Calculated properties

At the LDA level, the (100) surface of ScCuB in Cmcm (3.4 Å film) shows a computed band gap of 0.0 eV. According to HSE12s, the (11-20) ordered Mg0.4Cd0.6S0.8Se0.2 surface in R3m (film thickness 4.1 Å) has a computed band gap of 3.3 eV. Experimentally, bulk Rb (Im-3m) has a band gap of 0 eV (a metal, no gap). At the LDA+SOC level, the (001) Rb surface in I4/mmm (film thickness 21.3 Å) shows a computed band gap of 0.0 eV. At the r2SCAN level, ordered In0.6Al0.1Ga0.3P0.2As0.8 in C2 shows a computed band gap of 0.6 eV.